Simulation summary

Calculations on the (010) surface plane of TiNbB3 (Cmcm, #63) with r2SCAN (remark: on (010), next to Nb) yield an energy barrier for NH3 dissociation from the molecularly adsorbed state (r²SCAN) of 0.43 eV, a DFT-r2SCAN energy of side-by-side NH3 dissociation products of -2.60 eV and a TS energy for NH3 bond scission calculated with the r2SCAN meta-GGA of -0.73 eV. Calculations on the (001) surface plane of TiNb4C4 (I4/m, #87) with r2SCAN (remark: on (001), next to Nb) yield an energy barrier for NH3 dissociation from the molecularly adsorbed state (r²SCAN) of 1.11 eV, an activation barrier Ea for dissociative adsorption of NH3(g) calculated with the r2SCAN functional of 0.15 eV and a TS energy for NH3 bond scission calculated with the r2SCAN meta-GGA of 0.148 eV. Calculations on the (010) surface plane of Y4Sb3Se (Cmmm, #65) with r2SCAN (remark: on the Y2SbSe side of (010), N next to Y, H to Sb and Y) yield an energy barrier for NH3 dissociation from the molecularly adsorbed state (r²SCAN) of 1.56 eV, an activation barrier Ea for dissociative adsorption of NH3(g) calculated with the r2SCAN functional of 0.53 eV and a TS energy for NH3 bond scission calculated with the r2SCAN meta-GGA of 0.534 eV. With r2SCAN, we obtain for the (110) surface plane of Heusler Ni2MnGe (Fm-3m, #225) (remark: on (110), N next to Mn, H to Mn and Ni) an energy barrier for NH3 dissociation from the molecularly adsorbed state (r²SCAN) of 1.24 eV, an activation barrier Ea for dissociative adsorption of NH3(g) calculated with the r2SCAN functional of 0.37 eV and a TS energy for NH3 bond scission calculated with the r2SCAN meta-GGA of 0.372 eV. With r2SCAN, we obtain for the (0001) surface of ThHg3 (P63/mmc) (remark: on (0001), N next to Th, H to Hg and Th) an energy barrier for NH3 dissociation from the molecularly adsorbed state (r²SCAN) of 1.01 eV, a TS energy for NH3 bond scission calculated with the r2SCAN meta-GGA of -0.148 eV and a DFT-r2SCAN energy of side-by-side NH3 dissociation products of -1.07 eV. Calculations on the (0001) surface plane of In6Al7 (R-3m, #166) with r2SCAN (remark: on the first side of (0001), nearest to Al) yield an energy barrier for NH3 dissociation from the molecularly adsorbed state (r²SCAN) of 1.46 eV, an activation barrier Ea for dissociative adsorption of NH3(g) calculated with the r2SCAN functional of 1.06 eV and a TS energy for NH3 bond scission calculated with the r2SCAN meta-GGA of 1.061 eV. Calculations on the (010) surface of Ca2LaAu3 (Cmmm) with r2SCAN (remark: on (010), N next to Ca, H to Au and Ca) yield an energy barrier for NH3 dissociation from the molecularly adsorbed state (r²SCAN) of 0.89 eV, an activation barrier Ea for dissociative adsorption of NH3(g) calculated with the r2SCAN functional of 0.11 eV, a DFT-r2SCAN energy of side-by-side NH3 dissociation products of -1.32 eV and a TS energy for NH3 bond scission calculated with the r2SCAN meta-GGA of 0.105 eV. Calculations on the (110) surface plane of Heusler Co2FeSn with r2SCAN (remark: on (110), N next to Co and Fe, H to Co) yield an energy barrier for NH3 dissociation from the molecularly adsorbed state (r²SCAN) of 0.98 eV, an activation barrier Ea for dissociative adsorption of NH3(g) calculated with the r2SCAN functional of 0.24 eV and a TS energy for NH3 bond scission calculated with the r2SCAN meta-GGA of 0.244 eV.